Computed values

PBEsol+DMFT gives TiPt2Se6 [P-3m1] (at 8 GPa) a theoretical E$_{gap}$ of 0.00 eV.
HSE06+D3(BJ) predicts that CdI2-type silicon disulfide has a theoretical E$_{gap}$ of 2.23 eV.
r2SCAN-L gives AlVHf [P4/nmm] a theoretical E$_{gap}$ of 0.00 eV.
LDA predicts that Al$_2$GaP$_3$ [P3m1] (+1% uniaxial strain along [0001]) has a theoretical E$_{gap}$ of 1.37 eV.